{"formula": "Fe2Rh3Zn", "sg": "P-3m1", "case": "(11-20) surface", "xc": "DFT (r2SCAN)", "surface energy [J m-2]": 2.24}